Computed values

- Lu4Zr3O12 (space group P-1): Boltzmann equation in r2SCAN off-diagonal fraction κ$_{OD}$/κ$_{L}$ at 300 K (BTE, r2SCAN) 9.92 %, anisotropy factor κ$_{lat}$(max)/κ$_{lat}$(min) at T = 300 K from the BTE with the r2SCAN meta-GGA 1.35, lattice thermal conductivity along the least conductive direction at 300 K (BTE, r2SCAN) 4.17 W/(m·K), average frequency-normalised phonon linewidth at 300 K (Boltzmann transport, r2SCAN) 2.44 %, Tr(κ$_{L}$)/3 at 300 K from DFT (r2SCAN) and the Boltzmann transport equation 4.92 W/(m·K)
- tetragonal CdIn$_{2}$SnP$_{4}$ (space group I$\bar{4}$), temperature: 300: DFT-r2SCAN largest eigenvalue of κ$_{lat}$ (r2SCAN, phonon BTE, T = 300 K) 26.96 W/(m·K), κ$_{L}$ (avg., isotopically pure, 300 K, r2SCAN-BTE) 27.46 W/(m·K), Γ$_{4ph}$/Γ$_{total}$ of heat-carrying phonons at 300 K (r2SCAN, BTE) 17.2 %, thermal-conductivity-weighted median phonon mean free path at 300 K from r2SCAN BTE calculations 398.3 nm, r2SCAN-BTE κ$_{l}$ ∥ a at 300 K 26.96 W/(m·K), κ$_{ph}$(300 K) parallel to b from the Peierls–Boltzmann equation at the r²SCAN level 26.96 W/(m·K)
- cubic CuTe (space group Fm$\bar{3}$m): r2SCAN+rVV10, from the Fermi surface ⟨ħω_p⟩ 7.81 eV
- cubic ScZr$_{3}$Ru$_{4}$ (space group Im$\bar{3}$m): DFT-r2SCAN total magnetic moment per atom 0.00 Bohr magnetons per atom
- Zn2AuInSn2Te8 (space group P222): DFT-HSE06 computed energy band gap 0.49 eV
- monoclinic RbCo$_{4}$Te$_{4}$ (space group C2/m): DFT-r2SCAN volume 25.9 Å³/atom
- CrVO4 (space group Imma): r2SCAN+U G-modulus 86 GPa, elastic modulus 216 GPa
- ScAlTeO6 (space group P42nm), temperature: 300: Boltzmann equation in PET-MAD, on a structure that the potential relaxed and DFT didn't mean LTC at 300 K (phonon Boltzmann equation, machine-learned force field) 15.85 W/(m·K), maximum directional lattice thermal conductivity κ$_{lat}$ at T = 300 K (BTE with MLIP force constants) 16.34 W/(m·K), phonon thermal conductivity κ$_{ph}$ in the direction where it is lowest, from the Boltzmann equation with an ML potential at 300 K 14.86 W/(m·K), κ$_{L}$ anisotropy (max/min) at 300 K from the phonon BTE with an ML potential 1.10, mean lattice contribution to the thermal conductivity at 300 K with all elements monoisotopic (Boltzmann equation, machine-learnt potential) 16.09 W/(m·K), mean relative phonon linewidth at 300 K (BTE, machine-learning potential) 1.11 %